Calculated properties

Compound  Space group  Functional  Hole eff. mass (directional harmonic avg.) [m0]
TaNb2S6H3  Cm  SCAN+rVV10  0.862
CsRb2I3  P-3m1  TM  1.162